First-principles data

* GaInSb2 [R3m]: optB88-vdW electronic density of states near the Fermi level (within about 0.2 eV) 0.043 states/eV per atom
* Al3P2As [P3m1]: HSE06 calculated electronic band gap 2.05 eV